Calculated properties

When AuAl2 in Fm-3m (fluorite-type structure, in tension along [100], other stresses relaxed) is calculated with r2SCAN, the frequency of the softest non-translational phonon mode in a small supercell under 12.5% tensile strain (negative values denote imaginary modes) is 1.62 THz and the frequency of the softest non-translational phonon mode in a small supercell under 15% tensile strain (negative values denote imaginary modes) is 1.59 THz.
When the decomposition of Ta(N(CH3)2)5* to Ta(N(CH3)2)4* and N(CH3)2* on the silicon-terminated (10-12) surface of TaSi2 is calculated with rev-vdW-DF2 (remark: this method puts whole depositions too far uphill), the reaction energy with each species adsorbed separately is -2.06 eV.